Simulation summary

According to r2SCAN, AgIn2AsSe2 in I-4m2 has a magnetization M of 0.00 μB per atom.
According to r2SCAN, Sc3BO6 in Pnma has a magnetization M of 0.00 μB per atom.
At the r2SCAN level, BaCuSn2 in Cmcm shows a magnetization M of 0.00 μB per atom.
According to r2SCAN+rVV10, KHoO2 in R-3m (remark: 4f moments left out) has a magnetization M of 0.00 μB per atom.
At the HSE06+D3 level, As2Te2Se in R-3m shows a magnetization M of 0.00 μB per atom.
At the r2SCAN+U level, Na3CuFe2O6 in C2/m shows a magnetization M of 0.00 μB per atom.
According to optB86b-vdW, 3R-Nb2CS2 has a magnetization M of 0.00 μB per atom.
According to r2SCAN+rVV10, rock-salt LaAs in Fm-3m has a magnetization M of 0.00 μB per atom.
According to r2SCAN+rVV10, CrZrTe4 in P2/m (remark: the magnetic order is undecided) has a magnetization M of 0.44 μB per atom.
According to r2SCAN, LaHgSn2 in P4/mmm has a magnetization M of 0.00 μB per atom.
According to r2SCAN, Y2Mo3Si4 in P21/c has a magnetization M of 0.00 μB per atom.
At the r2SCAN+rVV10 level, Na2SiS3 in Cc shows a magnetization M of 0.00 μB per atom.
At the r2SCAN level, BaZn2BeO4 in I-42m shows a magnetization M of 0.00 μB per atom.
According to r2SCAN, ordered ScCd0.75Zn0.25 in P4/mmm has a magnetization M of 0.00 μB per atom.
According to r2SCAN+rVV10, HgGa2GeAs4 in I-42m has a magnetization M of 0.00 μB per atom.
According to r2SCAN, Al5Sb3Te3 in Cm has a magnetization M of 0.00 μB per atom.
At the rev-vdW-DF2 level, CaB2C6 in P6/mmm shows a magnetization M of 0.00 μB per atom.
At the HSE06 level, pseudowollastonite-type strontium metagermanate in C2/c shows a magnetization M of 0.00 μB per atom.
According to r2SCAN, LiH2PO3 in Pna21 has a magnetization M of 0.00 μB per atom.
According to r2SCAN, NaPd3Si2 in Imm2 has a magnetization M of 0.00 μB per atom.
At the r2SCAN level, Ga7BN8 in Cm shows a magnetization M of 0.00 μB per atom.
According to rev-vdW-DF2, Pt2B in Pnnm has a magnetization M of 0.00 μB per atom.
At the r2SCAN+rVV10 level, tetradymite-type Hf2PTe2 in R-3m shows a magnetization M of 0.00 μB per atom.
At the r2SCAN level, AlNb3N4 in Pm-3m shows a magnetization M of 0.00 μB per atom.